First-principles data

* amorphous SiO₂ with 4.1 OH/nm², dicarbonyl(methylcyclopentadienyl)(nitrosyl)molybdenum adsorbed on a full inhibitor layer of acetic acid (bound by AcOH + OH* → C2H3O2* + H2O; 3.4 per nm²), 10 Pa gas pressure, 1.45 nm² cell: transition-state theory on optB88-vdW//r²SCAN+rVV10 (remark: not checked against measurements; one patch of a glass that a learned potential made; the slab has a lower form; with estimated vibrations) log10 of the equilibrium fractional coverage by the intact molecule, ignoring reactions (250 °C) -5.6